Computed values

PET-OMat-S (machine-learned potential) run on Al₃Co (space group R3̄m) (remark: without LO-TO splitting) finished: highest zone-center phonon = 370 cm-1
SevenNet-0 (machine-learned potential) run on MoPtNi (space group Imm2) finished: volume = 13.9 Å³/atom
HSE06@PBE run on GeSb2Se2Te2, sheet, +1.5% biaxial strain in its plane (remark: doubtful: the step to a band edge, which was taken from another method's bands, may not hold here) finished: ionization potential = 6.09 eV
WC run on CdCl₂, 2D sheet finished: calculated band gap = 3.79 eV
CHGNet 0.3.0 (machine-learned potential) run on 39R-SiC (space group R3m), under uniaxial strain of +2.25% in the [0001] direction finished: energy relative to the unstrained cell = 3.326 meV/atom, uniaxial stress, positive in tension = 5.250 GPa
HSEsol run on dolomite-type BaB₂SnO₆, at the lattice parameters of BaB₂TiO₆ finished: calculated band gap = 6.12 eV
DFT-PBEsol run on NiCoSi₂ (space group Pmn2₁), (001) plane strained biaxially by +2% finished: volume = 11.8 Å³/atom
revTPSS run on FeLi₂O₂ (space group P3̄m1) (remark: doubtful: it includes the strain energy of another functional's geometry) finished: formation energy = -1.46 eV/atom